| crystal | symmetry | case | method | remark | result |
|---|---|---|---|---|---|
| CdAg₂GeTe₄ | I-4 | - | Boltzmann equation in r2SCAN | - | mean lattice thermal conductivity at 300 K by the Boltzmann equation in r2SCAN 1.09 W/(m K); lattice thermal conductivity in its worst direction at 300 K by the Boltzmann equation in r2SCAN 1.08 W/(m K); ratio of the best direction's lattice thermal conductivity to the worst's at 300 K by the Boltzmann equation in r2SCAN 1.02; mean width of the phonons, as a share of their frequency, at 300 K by the Boltzmann equation in r2SCAN 5.01 %; share of the lattice thermal conductivity that is tunnelling between modes at 300 K by the Boltzmann equation in r2SCAN 8.13 % |
| ScAgSe₂ | P-3m1 | - | r2SCANh | - | electronic permittivity 9.05; lowest optical vibration at Γ 48 cm⁻¹; highest vibration at Γ, with the longitudinal shift 305 cm⁻¹ |
| NaCu3S3 | P-31m | - | r²SCAN | - | magnetic moment 0.00 μB per atom |
| SnNiCuAgO₄ | P2/m | - | r²SCAN | - | shear modulus 42 GPa; Young's modulus 114 GPa |
| (111)-oriented RhCaAs₂ surface | Cmcm | - | r2SCAN+rVV10 | - | work function 3.83 eV |
| Al₂MnO₄ spinel | - | temperature: 100 | Boltzmann equation in r2SCAN+U | without scattering by spins | mean lattice thermal conductivity at 100 K by the Boltzmann equation in r2SCAN+U 169.91 W/(m K); lattice thermal conductivity in its worst direction at 100 K by the Boltzmann equation in r2SCAN+U 169.91 W/(m K); ratio of the best direction's lattice thermal conductivity to the worst's at 100 K by the Boltzmann equation in r2SCAN+U 1.00 |
| Zr₃Te | I-4 | - | r²SCAN | - | shear modulus 43 GPa; Young's modulus 114 GPa |
| SnLa₂Te | I4₁/amd | - | r²SCAN | - | shear modulus 29 GPa; Young's modulus 73 GPa |
| Hf2CoCuGe2 | P21/m | - | r²SCAN | - | magnetic moment 0.00 μB per atom |
| RhSrP | Pnma | - | r2SCAN+rVV10 | - | volume 22.3 Å³ per atom |
| Cd₂Mg₂TeS₃ | C2 | - | HSEsol | - | calculated band gap 2.61 eV |
| PdNiTe | P4/nmm | - | r²SCAN | - | formation energy -0.17 eV per atom |